Computed values

(010)-oriented double perovskite Ca2ScSbO6 surface, d_slab = 8.5 Å | DFT-LDA (remark: doubtful: it includes the strain energy of another functional's geometry) | surface energy σ 1.7 J/m^2
orthorhombic B2 Ti1 W1 (Pmc2_1, no. 26) | PET-OMAD-S (machine-learned potential) | bulk modulus 263 GPa